Computed values

## Ga3VNb4 (101) (space group I4/mcm), 4.4 Å slab
r2SCAN results
density of states N(E) averaged over approximately E_F ± 0.2 eV: 0.716 states/eV per atom

## InAu3Sb2 (100) (space group I4/mmm), 7.9 Å slab
BEEF-vdW results
remark: doubtful
density of states N(E) averaged over approximately E_F ± 0.2 eV: 0.594 states/eV per atom